1. loss of one H atom from adsorbed CH2CHC to the Ru(10-15) surface, leaving CHCHC* and H*: harmonic transition-state theory on r²SCAN+rVV10//rev-vdW-DF2 (remark: the same calculation in rev-vdW-DF2 missed its lab check on barriers) log10 of the forward rate constant in s⁻¹ (200 °C) 10.4, log10 of the forward rate constant in s⁻¹ (300 °C) 10.9, log10 of the forward rate constant in s⁻¹ (400 °C) 11.2, log10 of the backward rate constant in s⁻¹ (300 °C, per site at unit coverages) 7.2